α-cristobalite SiO2(101) with 4.9 single silanols per nm², band of the Si-O stretch of OH bonded to Hf and Si (mixed with the Si-O stretch of OH bonded to Ga and Si; one mode per cell) at the reacting site after the step Ga-O-H* + HfCl4 → Ga-O-HfCl3* + HCl (earlier: GaMe3 binds at O-H and loses Me as CH4, then H2O replaces the grafted group's Me with OH, releasing CH4 (twice)), 1.6 nm² cell / rev-vdW-DF2 (remark: such values missed their lab check in r2SCAN+rVV10; the product may have lower forms) / harmonic normal-mode frequency 814 cm⁻¹